| Formula | Symmetry | Functional | Mean Bader effective charge QB of Pd [e] | Mean Bader effective charge QB of Ge [e] | Mean Bader effective charge QB of Sb [e] |
|---|---|---|---|---|---|
| GePd8Sb2 | Immm | r2SCAN meta-GGA | -0.21 | 0.50 | 0.60 |